DFT results

crystal & symmetry & case & functional & result \\
\hline
Sc$_{2}$OsPb & #123 & - & G0W0 from HSE06 with spin-orbit coupling & energy margin of the class assignment at the G0W0 level 0.58 eV \\
KAu$_{3}$Ga$_{4}$ & #123 & - & G0W0 from HSE06 with spin-orbit coupling & energy margin of the class assignment at the G0W0 level 0.27 eV \\
Bi$_{2}$As$_{2}$Se$_{3}$ & #166 & start: HSE06 & G0W0 from HSE06 with spin-orbit coupling & energy margin of the class assignment at the G0W0 level 0.87 eV; E$_{inv}$ (G0W0, negative for inverted bands) -1.22 eV \\
BaHgSn2 & Cmcm & start: HSE06 & G0W0 from HSE06 with spin-orbit coupling & energy margin of the class assignment at the G0W0 level 0.07 eV; E$_{inv}$ (G0W0, negative for inverted bands) -2.19 eV \\
SbS & #12 & start: HSE06 & G0W0 from HSE06 with spin-orbit coupling & energy margin of the class assignment at the G0W0 level 0.07 eV; E$_{inv}$ (G0W0, negative for inverted bands) -0.98 eV \\